Simulation summary

Formula	Symmetry	System	Theory	⟨ε_⊥⟩ [%]
Al2ScN3	P3m1	uniaxially strained by +3% along [1-100]	DFT-PBEsol	-0.943
LaLuAl2O6	R32	uniaxially strained by -1% along [0001]	DFT-PBEsol	0.188
NbW2CN2	P-6m2	uniaxially strained by -1.2% along [0001]	DFT (LDA)	0.285
ZrMoC2	R-3m	uniaxially strained by -2.4% along [0001]	DFT-PBE	0.614
Hf2Zr3C5	R-3m	-1.5% uniaxial strain along [1-100]	DFT-PBEsol	0.328
ordered Cd0.2Zn0.8Se	I-4m2	uniaxially strained by -3% along [001]	DFT-PBE	1.168
ordered Cd0.5Zn0.5Se	P3m1	uniaxially strained by -2% along [1-100]	DFT-PBEsol	0.657
MgSi2	R-3m	-0.8% uniaxial strain along [0001]	DFT-PBEsol	0.137
Li2HCl	R-3m	uniaxially strained by +2% along [1-100]	DFT-PBEsol	-0.523
RhCo2	P-6m2	+2% uniaxial strain along [0001]	DFT-PBE	-0.405
FeNi5	P-3m1	uniaxially strained by +1.2% along [0001]	DFT-PBE	-0.259
ZrNbCN	R3m	uniaxially strained by +3% along [11-20]	DFT-PBEsol	-0.750
ordered WS0.5Se1.5	P3m1	uniaxially strained by -1% along [1-100]	PBE+D3(BJ)	0.178
BaAuInAs2	P3m1	uniaxially strained by -3% along [0001]	DFT-PBEsol	0.530
TiSiC2	P3m1	-1.6% uniaxial strain along [1-100]	DFT-PBE	0.402
CoPd	P-6m2	uniaxially strained by +2.4% along [11-20]	DFT-PBEsol	-0.744